DFT results

TaNiRuIr (space group Pmmm) by DFT (r2SCAN) -> interband part of Im ε(ω) at a photon energy of 0.5 eV 41, interband part of Im ε(ω) at a photon energy of 0.75 eV 33, interband part of Im ε(ω) at a photon energy of 1 eV 36, interband part of Im ε(ω) at a photon energy of 1.25 eV 31, interband part of Im ε(ω) at a photon energy of 1.5 eV 32, interband part of Im ε(ω) at a photon energy of 2 eV 36
AuPd6Sr2Sb (space group C2/m) by DFT (r2SCAN) -> interband part of Im ε(ω) at a photon energy of 0.5 eV 56, interband part of Im ε(ω) at a photon energy of 0.75 eV 29, interband part of Im ε(ω) at a photon energy of 1 eV 25, interband part of Im ε(ω) at a photon energy of 1.25 eV 20, interband part of Im ε(ω) at a photon energy of 1.5 eV 24, interband part of Im ε(ω) at a photon energy of 2 eV 19
CaNa2Ge (space group Pmmn) by DFT (r2SCAN) -> energy spacing of the two uppermost valence bands 0.00 eV
MnCaF4 (space group P4/nbm) by r2SCAN+U (remark: elastically unstable) -> density 3.69 g/cm³